DFT results

| Formula | System | Method | Remark | Initial-state ΔBE(O 1s) vs. the O mean in the defect-free film [eV] | O 1s binding energy shift without final-state effects, relative to the same atom in the absence of the defect [eV] |
|---|---|---|---|---|---|
| non-crystalline In–Ga–Zn oxide with [In]:[Ga]:[Zn] = 3:1:1 | O atom (bonded to 1 In and 2 Ga; 3.27 Å from the defect) at an O vacancy with one H 2.8 Å away (charge -1; as H on metal; the missing O was bonded to 3 In and 1 Ga; the metals nearest to the vacant site are Ga at 1.4 Å, In at 2.0 Å, In at 2.5 Å, In at 3.6 Å and Ga at 3.9 Å) | r2SCAN meta-GGA | not checked against measurements; a learned potential made the glass; metals trap two of the electrons, and in HSE06 such forms are almost never as stable as charge +1; without the cell's charged background, about 0.2 eV higher per unit of positive charge; with the core hole its sign may differ | 0.27 | -0.32 |
| amorphous In₂O₃ (a-In₂O₃) | O atom (bonded to 3 In; 2.86 Å from the defect) at interstitial H (charge -1; as a hydroxyl; nearest metals In at 2.6 Å, In at 2.7 Å, In at 2.8 Å, In at 2.8 Å and In at 2.9 Å) | r2SCAN meta-GGA | not checked against measurements; a learned potential made the glass; metals trap two of the electrons, and in HSE06 such forms are almost never as stable as charge +1; includes a lasting rearrangement of the glass; without the cell's charged background, about 0.2 eV higher per unit of positive charge; with the core hole its sign may differ | -0.37 | -0.02 |
| amorphous GaZnO_x (Ga/Zn = 5/1) | O atom (of a hydroxyl; neighbours Ga at 1.89 Å (which has 5 O), Ga at 1.89 Å (4 O); H at 1.001 Å; 1.0 Å from the defect) at interstitial H (charge -1; as a hydroxyl; nearest metals Ga at 2.4 Å, Ga at 2.5 Å, Ga at 2.5 Å, Ga at 2.6 Å and Zn at 2.6 Å) | r2SCAN meta-GGA | not checked against measurements; a learned potential made the glass; metals trap two of the electrons; includes a lasting rearrangement of the glass; without the cell's charged background, about 0.2 eV higher per unit of positive charge; with the core hole its sign may differ | 0.75 | 1.26 |
| amorphous In-Ga-Zn oxide (In:Ga:Zn = 3:2:1) | O atom (bonded to 2 In, 1 Ga and 1 Zn; 3.97 Å from the defect) at interstitial H (charge -1; as a hydroxyl; nearest metals Ga at 2.4 Å, In at 2.5 Å, In at 2.8 Å, In at 3.0 Å and In at 3.6 Å) | r2SCAN meta-GGA | not checked against measurements; a learned potential made the glass; it may ionize in a larger cell; metals trap two of the electrons, and in HSE06 such forms are almost never as stable as charge +1; without the cell's charged background, about 0.2 eV higher per unit of positive charge; with the core hole its sign may differ | 0.22 | 0.10 |